Computed values

Within PBEsol, a neutral Ag vacancy (site 3 of 3) in Ba₂Ag₄SbAs₃ (space group P-4m2) (30-atom supercell, elemental reference states) is found to have an E_f of 0.4 eV.
Within PBEsol, Mo-site W in rhombohedral molybdenum diboride (site fraction 1/8) is found to have a ΔE_sub of 0.3 eV.
CrCdO₆I (space group P312) was studied in HSE06 (remark: not the ground state), where its mean atomic volume equals 12 Å^3/atom.
Within vdW-DF2, Nb2MoSi2 (space group P4/mbm) is found to have a density of states within about 0.4 eV of the Fermi energy of 0.683 states/eV per atom.
Within r²SCAN+rVV10, the (010) surface of Cs2WO2F4 (space group C2/m) (9.2 Å film) is found to have an electron affinity χ of 3.2 eV.
InGa₅P₂As₄ (space group Pm) was studied in PBEsol, where its mean atomic volume equals 23 Å^3/atom.
Within SCAN, a neutral Ti-on-Nb antisite in SrTi2Nb2O6 (space group P4/mmm) (44-atom cell, from the pure elements) (remark: doubtful: it includes the strain energy of another functional's geometry) is found to have an E_f of -1.2 eV.
inverse Heusler Mn₂CoSi was studied in PET-OMat-S (machine-learned potential), where its mean atomic volume equals 11 Å^3/atom.
the SrZnOTe(11-20) surface (space group P6₃mc) (thickness t = 10.4 Å) was studied in HSE06, where its calculated band gap E_g equals 3.1 eV.
Sc2VAlO6 (space group R3) was studied in r²SCAN0, where its calculated largest energy gap near the Fermi level equals 4.407 eV, its calculated electronic gap between occupied and empty levels equals 4.407 eV and its maximum site-projected spin moment equals 1.640 Bohr magnetons.
The (11-20) surface of corundum-type V2O3 (space group R-3c) (7.2 Å film) was studied in HSE06 (remark: doubtful: the result may owe much to the strain of another method's geometry), where its electron affinity χ equals 4.1 eV.
Within PBEsol+SOC, UCuSb₂ (space group P4/nmm) is found to have a calculated band gap E_g of 0.0 eV.
Within PBEsol, Nb substituting for Ti in Hf2ZrTiO8 (space group P-42m) (1 in 4) is found to have a total spin magnetic moment of the cell of 1 Bohr magnetons and a maximum site-projected spin moment of 0.389 Bohr magnetons.
Within r2SCAN, the (110) surface of TlPS3 (space group Immm) (20.5 Å film) is found to have an ionization energy of 5.9 eV.
Sr₂SnI₆ (space group C2/m) was studied in HSE06+D3, where its mean interlayer spacing ⟨d⟩ equals 7.166 Å.
Rh₄LiSn₇ (space group P1) (pair in the middle configuration) was studied in PBEsol, where its density of states within about 0.4 eV of the Fermi energy equals 0.445 states/eV per atom.